Computed values

1. LaAgSn [No. 194]: r²SCAN absorption of a small sphere in water (400 to 700 nm) 18 μm²/μm³, absorption of a small sphere in water (700 to 1350 nm) 4.7 μm²/μm³
2. NaAu2Sb2 [C2/m]: r²SCAN+rVV10 unscreened plasma energy of free electrons 3.92 eV, least unscreened plasma energy over polarisations 2.59 eV, lowest plasmon 12.54 eV, sunlight absorbed by an opaque piece 51 %, daylight through a 10 nm film 29 %, width of hyperbolic range 0.00 eV
3. Na2Li(NH2)3 [P42/m]: r²SCAN distance to the next valence band 0.00 eV
4. SrV(AsO4)2 [C2/m]: r²SCAN+U shifted to the HSE06 gap onset of direct absorption at 1 per μm 3.29 eV, calculated onset above band gap 0.17 eV, onset of direct absorption at 10 per μm 4.34 eV, direct absorption at 589 nm 0.00 per μm, efficiency of an ideal solar cell 0.5 μm thick by direct absorption 1.0 %
5. Y₂ScHfP₄ [No. 10]: r²SCAN (remark: metallic, and in good metals electrons carry most of the heat) bulk over shear modulus 1.42, longitudinal sound speed 6.24 km/s, transverse sound speed 3.76 km/s, mean sound speed 4.16 km/s, Debye temperature 453 K, minimum lattice thermal conductivity 1.0 W/(m K)
6. PbLu₂Te₄ [No. 10]: r²SCAN+rVV10 mean Bader charge (Pb) 0.87 e, mean Bader charge (Lu) 1.80 e, mean Bader charge (Te) -1.12 e
7. K₇SrBi₂B₁₅O₃₀ [No. 155]: HSE06 calculated least direct gap 5.28 eV, calculated band gap with spin-orbit coupling 4.47 eV, calculated least direct gap with spin-orbit coupling 4.47 eV
8. Rb₃Tl₃MnCl₈ [No. 166]: r²SCAN+U+rVV10 mean electron effective mass 1.40 m_e
9. Cs₂BaPb₂Se₄ [No. 12]: r²SCAN+rVV10 shifted to the HSE06 gap calculated onset above band gap 0.32 eV, onset of direct absorption at 10 per μm 2.76 eV, direct absorption at 589 nm 1.7 per μm, efficiency of an ideal solar cell 0.5 μm thick by direct absorption 21.7 %
10. Y₂Si [No. 63]: r²SCAN colour CIELAB (L*) 78, colour CIELAB (a*) -5, colour CIELAB (b*) 4, colour CIELAB (C*) 7
11. NiPtCu₂ [No. 12]: r²SCAN bulk modulus 201 GPa
12. Y₄RuPd₃ [No. 123]: r²SCAN mean Bader basin volume (Y) 15.2 Å³, mean Bader basin volume (Ru) 26.4 Å³, mean Bader basin volume (Pd) 26.6 Å³
13. Ag₂Ir₃O₈ [No. 12]: HSE06 calculated band gap 0.60 eV
14. Zr₄GaN₂ [No. 63]: r²SCAN colour CIELAB (L*) 75, colour CIELAB (a*) 1, colour CIELAB (b*) 1, colour CIELAB (C*) 2
15. Sm₄MgRh [No. 216]: r²SCAN plasma frequency 1.60 eV, rms Fermi velocity 1.96 ×10⁵ m/s, resistivity times mean free path 41.2 ×10⁻¹⁶ Ω m²
16. C₁₅H₁₉BBr₂Fe [No. 2]: r²SCAN+rVV10 nearest neighbours (C–H) 1.08 Å, nearest neighbours (C–C) 1.42 Å, nearest neighbours (B–C) 1.50 Å, nearest neighbours (B–Br) 1.93 Å, nearest neighbours (Fe–C) 2.03 Å